Calculated properties

[rev-vdW-DF2] La2Rh4InSn3 (space group P-4m2, No. 115), neutral In on the Sn site (5-fold site), 30-atom cell, from the pure elements (remark: doubtful: it includes the strain energy of another functional's geometry): E_f = 0.34 eV
[HSE06] ScSeS (space group P-1, No. 2): a-axis length = 3.890 Å, unit-cell parameter b = 5.161 Å, c lattice constant = 6.971 Å, density = 4.032 g/cm3, mean distance to the closest neighbouring atom = 2.475 Å, closest atom–atom distance = 2.378 Å
[r2SCAN+D3(BJ)] Y2VO5 (space group C2/c, No. 15): largest atomic spin magnetic moment = 0.692 μ_B
[PBEsol] Rb2InBiBr4Cl2 (space group P1, No. 1): volume = 37.1 Å³ per atom
[PBEsol] Ba2V2O5 (space group P4/mmm, No. 123), neutral Ba-site vacancy (12-fold site), 36-atom cell, from the pure elements (remark: doubtful: the cells may be in different spin or electronic states, so their differences needn't come from the stated change): E_f = 4.07 eV
[HISS] Sc2Sn3Bi (space group I41/amd, No. 141), neutral Bi on the Sc site, 24-atom cell: density of electronic states g(E) within roughly 0.4 eV on either side of the Fermi level = 0.390 states/eV per atom
[PBE0] γ-H2CdO2, Ag replacing Cd, 1 in 6: calculated ε(lowest unoccupied) − ε(highest occupied) = 2.956 eV, net spin magnetization integrated over the cell = 1 μ_B, largest atomic spin magnetic moment = 0.544 μ_B
[HSE12s] Sc4Sb2AsTe (space group P2/m), Ge substituting for As, 1 in 4: density of electronic states g(E) within roughly 0.4 eV on either side of the Fermi level = 0.233 states/eV per atom